CaIr₂GaSi [P4/nmm], (100) surface by r²SCAN => surface energy 1.59 J/m²
Fe₂Ni₃ [C2/m], (201̄) surface by r²SCAN => surface energy 2.49 J/m²
Sc₆Ni₂In [Immm], (110) surface, without spin polarization by r²SCAN => surface energy 1.37 J/m²
Ba₂W₂N₅ [C2/m], (111) surface by r²SCAN => surface energy 0.70 J/m²
Cd₄Te₃S [R3m], (112̄3) surface by r²SCAN => surface energy 0.34 J/m²
RaTi₂O₅ [C2], (110) surface by r²SCAN => surface energy 0.77 J/m²
DyCu4Zn2 [I4/mmm], (211) surface by r²SCAN => surface energy 1.47 J/m²
zabuyelite (lithium carbonate) [C2/c], (101̄) surface by r²SCAN => surface energy 0.38 J/m²
NaAu4Ga2 [P21/c], (20-1) surface by r²SCAN => surface energy 0.72 J/m²
V₃Re [Fm3̄m], (110) surface by r²SCAN => surface energy 3.04 J/m²
K₂PdS₂ [Immm], (001) surface by r2SCAN+rVV10 => surface energy 0.55 J/m²
ZnZr₆N₄ [Cmcm], (130) surface by r²SCAN => surface energy 1.65 J/m²
tetragonal palladium sulfide, (111) surface by r²SCAN (remark: may be polar) => surface energy 0.97 J/m²
tetragonal chalcocite (copper(I) sulfide), (103) surface by r²SCAN => surface energy 0.46 J/m²
CdGaSbS [Pca2₁], (100) surface by r²SCAN => surface energy 0.40 J/m²
K₂AlF₅ (potassium pentafluoroaluminate) [P4/mmm], (100) surface by r²SCAN (remark: may be polar) => surface energy 1.34 J/m²
tapiolite iron(II) tantalate, (100) surface by r²SCAN => surface energy 1.15 J/m²
211 MAX phase Ti₂AlC, (101̄1) surface by PBEsol => surface energy 2.37 J/m²
NiIr₃Si₂ [P2₁/m], (001) surface, without spin polarization by r²SCAN => surface energy 2.19 J/m²
Magnéli phase tetravanadium heptoxide, (001) surface by r²SCAN => surface energy 1.12 J/m²
Y4TeS2 [R-3m], (01-18) surface by r2SCAN+rVV10 => surface energy 0.79 J/m²
hexagonal Li2O2 [P63/mmc], (20-21) surface by r²SCAN (remark: may be polar) => surface energy 0.98 J/m²
VS₃ [P2₁/m], (001) surface by r2SCAN+rVV10 => surface energy 0.18 J/m²
Ag₂SbSe₃ [Pnma], (110) surface by r2SCAN+rVV10 => surface energy 0.53 J/m²
Gd2MoO6 [C2/c], (110) surface by r2SCAN+U => surface energy 0.90 J/m²
RuCu₂Ga₇ [P4/mnc], (112) surface by r²SCAN => surface energy 1.02 J/m²
Ca₂CdP₂ [Cmc2₁], (150) surface by r²SCAN => surface energy 0.86 J/m²
alpha-cobalt [P6₃/mmc], (202̄1) surface by r²SCAN => surface energy 2.53 J/m² [experimental value: Co (β (HCP), P63/mmc): mean surface energy 2.1 J/m²]
RbSr₂BiO₅ [Immm], (011) surface by r2SCAN+rVV10 => surface energy 0.80 J/m²
YRh₂Si [P6₃/mmc], (101̄2) surface by r²SCAN => surface energy 1.83 J/m²
Tb2OSeF2 [P63/m], (10-11) surface by r²SCAN => surface energy 0.97 J/m²
Zr₂CuSi₂ [C2/m], (101̄) surface by r²SCAN => surface energy 2.00 J/m²